DFT results

Pca2₁ Hf0.5Zr0.5O2:C (3.12% anion-site substitution, 3.12% of O sites vacant for charge compensation), zero external stress, random alloy modelled by one Hf16Zr16C2O60 SQS | r²SCAN+rVV10 | density 8.172 g/cm³ | effective polar phonon frequency 301 cm-1
tetragonal P42/nmc Hf0.5Zr0.5O2 with Pr substituting 12.5% of the cation sites and charge-compensating vacancies on 3.12% of the O sites, zero external stress, random alloy modelled by one Hf14Zr14Pr4O62 SQS | r²SCAN+rVV10 (remark: the tetragonal cell is distorted, and is tetragonal only on average) | density 8.090 g/cm³ | effective polar phonon frequency 225 cm-1
ZrO2:Ba,Ta (6.25 and 12.5 cat%, respectively) in the monoclinic P21/c phase, zero external stress, random alloy modelled by one Zr26Ta4Ba2O64 SQS | r²SCAN+rVV10 | density 6.396 g/cm³ | effective polar phonon frequency 316 cm-1
Hf0.5Zr0.5O2, tetragonal, S.G. P42/nmc, 6.25% of cation sites occupied by Sn, lattice-matched to the polar phase's (111) plane under -2% biaxial strain, own minimum-energy orientation, cation disorder from a single Hf15Zr15Sn2O64 SQS | r²SCAN+rVV10 (remark: the tetragonal cell is distorted, and is tetragonal only on average) | density 8.058 g/cm³ | effective polar phonon frequency 244 cm-1
W in Im-3m, random substitution of tungsten by copper, 6.0 defects per 100 lattice sites | PBEsol | density 19.1 g/cm³ | volume change from the perfect crystal with as many sites (uncertain by 0.5 points or more) -1.2 %
solid Gd(C9H15O2)3(phen) (C9H15O2 has SMILES CC(C)C(=O)C=C([O-])C(C)C), molecular crystal, space group P21/c, Z = 4 in the primitive cell, hypothetical structure based on the Dy analogue | rev-vdW-DF2 | density 1.393 g/cm³ | lattice constant along the unique axis 24.040 Å
solid Ti(iPr-amd)2Cl2, molecular crystal, space group P21/c, Z = 8 in the primitive cell, hypothetical structure based on the Zr analogue | rev-vdW-DF2 (remark: the crystal wasn't fully relaxed) | density 1.298 g/cm³ | lattice constant along the unique axis 30.318 Å
solid Hf(C6H6NO)2(OtBu)2 (C6H6NO has SMILES [O-]Cc1ccccn1), molecular crystal, space group P21/c, Z = 8 in the primitive cell, hypothetical structure based on the Ti analogue | rev-vdW-DF2 | density 1.623 g/cm³ | lattice constant along the unique axis 17.953 Å
solid La(ptac)3(bipy), molecular crystal, space group P-1, Z = 2 in the primitive cell, hypothetical structure based on the Ce analogue | rev-vdW-DF2 | density 1.552 g/cm³
TiAl in P4/mmm, randomly placed interstitial C atoms, 5.9 per 100 lattice sites | PBEsol | density 3.93 g/cm³ | volume change from the perfect crystal with as many sites (uncertain by 0.5 points or more) 2.2 %
solid Fe(C7H5Cl2)(C5H5) (C7H5Cl2 has SMILES ClC(Cl)=C[c-]1cccc1), molecular crystal, SG P21/c, 4 f.u./primitive cell | rev-vdW-DF2 | density 1.736 g/cm³ | lattice constant along the unique axis 7.393 Å | lowest optical phonon wavenumber at Γ 27 cm-1